| crystal | symmetry | measured | theory | remark | E_f [eV/atom] |
|---|---|---|---|---|---|
| HfGeSi2O8 | R3m | - | MACE-MPA-0 (machine-learned potential) | - | -2.7 |
| lanthanum nickel bismuth silicide (LaNi2BiSi) | I4mm, no. 107 | - | r2SCAN meta-GGA | - | -0.6 |
| NiCoGeSi | Pm, no. 6 | - | LAK | doubtful: it includes the strain energy of another functional's geometry | -0.1 |
| ordered In0.4Ga0.2Al0.4P | R3m, no. 160 | - | DFT (PBEsol) | - | -0.4 |
| indium silver oxide (In3Ag5O4) | Pm, no. 6 | - | TPSS | doubtful: it includes the strain energy of another functional's geometry | -0.3 |
| titanium chromium nitride (TiCrN2) | Imma, no. 74 | - | PET-OMat-S (machine-learned potential) | - | -1.1 |
| yttrium thallium gallium selenide (YTl2GaSe4) | P2/m, no. 10 | - | DFT (PBEsol) | - | -0.8 |
| mercury(II) telluride | P63/mmc, no. 194 | HgTe (cubic, F-43m): formation enthalpy -32.2 kJ/mol (298 K) | r2SCAN+D4 | doubtful: it includes the strain energy of another functional's geometry | 0.0 |
| Li2PdH4 | I4/mmm | - | PET-OMAD-S (machine-learned potential) | - | -0.4 |
| InGa3SeS3 | P3m1 | - | PET-OMAD-S+D3(BJ) (machine-learned potential) | - | -0.6 |
| Zn5HgS5Te | P3m1, no. 156 | - | PW91 | doubtful: it includes the strain energy of another functional's geometry | -0.6 |
| Mn6IrPtN2 | P4/mmm | - | DFT-LDA | doubtful: it includes the strain energy of another functional's geometry | -0.3 |
| ordered Mg0.5Zn0.5S | P3m1, no. 156 | - | PET-MAD-S 1.6 (machine-learned potential) | - | -1.3 |
| Pt3S2Se4 | P-3m1 | - | DFT-LDA | doubtful: it includes the strain energy of another functional's geometry | -0.4 |
| Sn2SeCTe5 | P3m1, no. 156 | - | SevenNet-0 (machine-learned potential) | doubtful: it includes the strain energy of another functional's geometry | 0.4 |
| PdAg2SiO4 | I-4m2, no. 119 | - | DFT (PBEsol) | - | -0.6 |